Calculated properties

Within RPBE on rescaled r2SCAN geometries, interstitial S in RhSi (Pnma) (under 1 bar each of H2S and H2, if no compound forms) (remark: not checked against measurements) is found to have a log10 of the solubility in S atoms per host atom (100 °C) of -56.5, a log10 of the solubility in S atoms per host atom (400 °C) of -32.8 and a log10 of the solubility in S atoms per host atom (800 °C) of -21.7. Vacancy-trapped sulfur in titanium (P6₃/mmc) (vacancies in equilibrium, under 1 bar each of H2S and H2, if no compound forms) was studied in r2SCAN+rVV10 on rescaled r2SCAN geometries (remark: not checked against measurements; beyond the dilute limit, so only a formal value), where its log10 of the solubility in S atoms per host atom (100 °C) equals 14.9, its log10 of the solubility in S atoms per host atom (400 °C) equals 7.5 and its log10 of the solubility in S atoms per host atom (800 °C) equals 4.2. Vacancy-trapped sulfur in ruthenium (P6₃/mmc) (vacancies in equilibrium, under 1 bar of S2, if no compound forms) was studied in PBEsol on rescaled r2SCAN geometries (remark: not checked against measurements), where its log10 of the solubility in S atoms per host atom (100 °C) equals -15.3, its log10 of the solubility in S atoms per host atom (400 °C) equals -10.0 and its log10 of the solubility in S atoms per host atom (800 °C) equals -7.5. The sulfur interstitial in cobalt monosilicide (P2₁3) (under 1 bar each of H2S and H2, if no compound forms) was studied in r2SCAN+rVV10 on rescaled r2SCAN geometries (remark: not checked against measurements; the small cell strains the interstitial, raising its energy), where its log10 of the solubility in S atoms per host atom (100 °C) equals -98.9, its log10 of the solubility in S atoms per host atom (400 °C) equals -56.1 and its log10 of the solubility in S atoms per host atom (800 °C) equals -36.0. Within r2SCAN, S trapped at a vacancy in W (Pm-3n) (the lowest of the inequivalent W sites, vacancies in equilibrium, under 1 bar each of H2S and H2, if no compound forms) (remark: not checked against measurements) is found to have a log10 of the solubility in S atoms per host atom (100 °C) of -33.5, a log10 of the solubility in S atoms per host atom (400 °C) of -19.4 and a log10 of the solubility in S atoms per host atom (800 °C) of -12.8. Within r2SCAN+rVV10 on rescaled r2SCAN geometries, the sulfur interstitial in rhodium aluminide (Pm3̄m) (under 1 bar each of H2S and H2, if no compound forms) (remark: not checked against measurements; the small cell strains the interstitial, raising its energy) is found to have a log10 of the solubility in S atoms per host atom (100 °C) of -81.2, a log10 of the solubility in S atoms per host atom (400 °C) of -46.0 and a log10 of the solubility in S atoms per host atom (800 °C) of -29.5. Within r2SCAN, the sulfur interstitial in tantalum carbide (Fm3̄m) (S takes a site of C and pushes that atom out, under 1 bar of S2, if no compound forms) (remark: not checked against measurements; the small cell strains the interstitial, raising its energy) is found to have a log10 of the solubility in S atoms per host atom (100 °C) of -90.9, a log10 of the solubility in S atoms per host atom (400 °C) of -52.4 and a log10 of the solubility in S atoms per host atom (800 °C) of -34.4.